r²SCAN predicts that the (100) surface plane of BiPd2O4 [P-1] has a specific surface energy of 0.88 J/m². r²SCAN gives the (010) surface plane of orthorhombic BaSi2 [Pnma] a specific surface energy of 0.54 J/m². r²SCAN gives the (10-10) surface plane of wurtzite MgTe a specific surface energy of 0.35 J/m². r²SCAN predicts that the (111) surface plane of Ta2Co [I4/mcm] (spin polarisation off) has a specific surface energy of 3.03 J/m². r²SCAN predicts that the (10-11) surface plane of TaGeH [P-6m2] has a specific surface energy of 1.95 J/m². r²SCAN gives the (100) surface plane of La(IO3)3 [Cc] a specific surface energy of 0.43 J/m². r²SCAN gives the (311) surface plane of spinel MgCr2O4 a specific surface energy of 2.03 J/m². r2SCAN+rVV10 gives the (0001) surface plane of AuSb3 [R-3m] a specific surface energy of 0.59 J/m². r²SCAN predicts that the (213) surface of Ag2CdGeTe4 [I-4] (remark: may be polar) has a specific surface energy of 0.35 J/m². r²SCAN predicts that the (100) surface plane of LaCoSi3 [I4mm] (spin polarisation off) has a specific surface energy of 1.26 J/m². r²SCAN predicts that the (115) surface plane of Sc2GaSn3 [Amm2] has a specific surface energy of 0.90 J/m². r2SCAN+rVV10 gives the (110) surface plane of Ge2TeSe [Pm] a specific surface energy of 0.32 J/m². r2SCAN+rVV10 predicts that the (12-32) surface plane of Hf2AuAl3 [R-3m] has a specific surface energy of 2.18 J/m². r²SCAN predicts that the (11-21) surface plane of La3ZnRhS7 [P63] has a specific surface energy of 0.72 J/m². r²SCAN gives the (041) surface plane of ZrTi2Ni [Cmcm] (spin polarisation off) a specific surface energy of 2.15 J/m². r²SCAN gives the (001) surface of GdSn [Cmcm] a specific surface energy of 0.94 J/m².